Simulation summary

formula	system	theory	result
reactant complex of the gas-phase protolysis MoH2(EtCp)2 + HCOOH → MoH2(EtCp)(HCOO) + EtCpH	singlet; EtCpH: 1-ethylcyclopentadiene	ωB97X-D3(BJ)	scissile Mo–C bond distance 2.23 Å; Mayer bond order of the reaction's scissile Mo–C bond 2.41; scissile H–O bond distance 1.00 Å; Mayer bond order of the reaction's scissile H–O bond 0.86; Mo–O separation for the bond created by the reaction 3.66 Å; Mayer bond order for the molybdenum–oxygen bond established in the course of the reaction 0.00
an intermediate of the gas-phase silylation Mo(CH2CHCH2)Cp(CO)2 + Si2Cl6 → Mo(SiCl3)Cp(CO)2 + SiCl3CH2CHCH2	singlet, whose only reacting bonds are the old Mo-C and the new Mo-Si, off the path	ωB97X-D3(BJ)	scissile Mo–C bond distance 2.32 Å; Mayer bond order of the reaction's scissile Mo–C bond 0.97; internuclear distance R(Si-Si) of the bond that undergoes scission 3.64 Å; MBO(Si–Si), bond broken by the reaction 0.00; Mo–Si separation for the bond created by the reaction 2.51 Å; Mayer bond order for the molybdenum–silicon bond established in the course of the reaction 0.89